When BiMnO3 (phase not stated) is measured, the saturation moment per atom is 0.72 μB (bulk, low temperature, per perovskite unit cell). With r2SCAN+rVV10, we obtain for BiMnO3 [R3c] a net moment of 0.80 μB per atom. With r2SCAN+rVV10, we obtain for Pt2Ba2I [P63/mmc, No. 194] a volume of 33.1 Å³ per atom. Calculations on PtBaRa7 [I4mm, No. 107] with linear response in PBEsol yield an electron-phonon coupling λ of 0.13. Calculations on thallium pyrovanadate (Tl4V2O7) [P-3m1, No. 164] with r2SCAN yield a mean electron mass of 1.85 electron masses.